r2SCAN+U run on K₃CdMn₂F₉ (P-3m1) finished: mean Bader charge (K) = 0.91 e, mean Bader charge (Cd) = 1.48 e, mean Bader charge (Mn) = 1.64 e, mean Bader charge (F) = -0.83 e